Calculated properties

1. SiH2I2 on Mo3Si(110) with Si termination and an Br precoverage of 7.4 per nm², lateral cell area: 1.35 nm²: r2SCAN+rVV10//rev-vdW-DF2 (remark: the same calculation in rev-vdW-DF2 missed its lab check on clean surfaces; an adsorbed state may be short-lived; it may split as it lands; it binds differently on the clean surface) adsorption energy difference from the bare surface (positive if weaker) 1.52 eV
2. MoH2Cp2 adsorbed on Mo(110) precovered with 1.7 (Cp) per nm², lateral cell area: 1.75 nm²: r2SCAN+rVV10//rev-vdW-DF2 (remark: the same calculation in rev-vdW-DF2 missed its lab check on clean surfaces; an adsorbate's ring lies on the surface, and has nearly left its metal; an adsorbed state may be short-lived; it may split as it lands) adsorption energy difference from the bare surface (positive if weaker) 0.42 eV
3. HI on the Co/Si-terminated (100) surface of CoSi at an initial I coverage of 6.0 atoms nm⁻², lateral cell area: 1.17 nm²: RPBE//rev-vdW-DF2 (remark: the same calculation in rev-vdW-DF2 missed its lab check on clean surfaces; it binds differently on the clean surface) adsorption energy difference from the bare surface (positive if weaker) 0.36 eV
4. Rh(hfac)(CO)2 adsorbed on Rh(211) precovered with 10.1 H per nm², 1.78 nm² cell, hfac: hexafluoroacetylacetonate: optB88-vdW//rev-vdW-DF2 (remark: the same calculation in rev-vdW-DF2 missed its lab check on clean surfaces; it binds differently on the clean surface) adsorption energy difference from the bare surface (positive if weaker) 1.15 eV
5. SiH3SiH2 on Ni/Si-terminated NiSi(111) with 0.6 iPr-dad nm⁻² preadsorbed, 1.54 nm² cell, iPr-dad: 1,4-diisopropyl-1,4-diazabutadiene: rev-vdW-DF2 (remark: this method missed its lab check on clean surfaces; the clean surface's cell may differ in width) adsorption energy difference from the bare surface (positive if weaker) -0.06 eV
6. CH3O adsorbed on Ru(0001) precovered with 0.6 cymene per nm², 1.59 nm² cell, cymene: p-cymene: RPBE//rev-vdW-DF2 (remark: the same calculation in rev-vdW-DF2 missed its lab check on clean surfaces; the clean surface's cell may differ in width) adsorption energy difference from the bare surface (positive if weaker) 0.10 eV
7. SiCl4 adsorbate on a C54-type TiSi2(111) slab with Si termination and 1.7 preadsorbed C6H6 per nm², lateral cell area: 1.82 nm²: rev-vdW-DF2 (remark: this method missed its lab check on clean surfaces; the clean surface's cell may differ in width) adsorption energy difference from the bare surface (positive if weaker) -0.13 eV
8. Al(CH3)2Cl on Al-terminated RuAl(100) with 2.5 acac nm⁻² preadsorbed, 1.61 nm² cell, acac: acetylacetonate: rev-vdW-DF2 (remark: this method missed its lab check on clean surfaces; the clean surface's cell may differ in width; it binds differently on the clean surface) adsorption energy difference from the bare surface (positive if weaker) -0.06 eV
9. atomic H adsorbed on Al/Ni-terminated NiAl(110) precovered with 2.4 acac per nm², 1.64 nm² cell, acac: acetylacetonate: rev-vdW-DF2 (remark: this method missed its lab check on clean surfaces; the layer rearranges into a lower form than its reference; the clean surface's cell may differ in width) adsorption energy difference from the bare surface (positive if weaker) -0.09 eV
10. Si2Cl6 on the Ni-terminated (100) surface of δ-Ni2Si (axes b < a < c) bearing 13.4 Si atoms per nm², lateral cell area: 1.05 nm²: optB88-vdW//rev-vdW-DF2 (remark: the same calculation in rev-vdW-DF2 missed its lab check on clean surfaces; it binds differently on the clean surface) adsorption energy difference from the bare surface (positive if weaker) 0.42 eV
11. OH adsorbed on the Ir(211) surface with 1.6 preadsorbed EtCp ligands per nm², lateral cell area: 1.82 nm²: r2SCAN+rVV10//rev-vdW-DF2 (remark: the same calculation in rev-vdW-DF2 missed its lab check on clean surfaces; the clean surface's cell may differ in width) adsorption energy difference from the bare surface (positive if weaker) 0.08 eV
12. AlI3 adsorbed on Al-terminated Al3Ti(110) precovered with 17.1 Al per nm², 1.4 nm² cell: r2SCAN+rVV10//rev-vdW-DF2 (remark: the same calculation in rev-vdW-DF2 missed its lab check on clean surfaces; the surface itself rearranges; an adsorbed state may be short-lived; it may split as it lands) adsorption energy difference from the bare surface (positive if weaker) 1.07 eV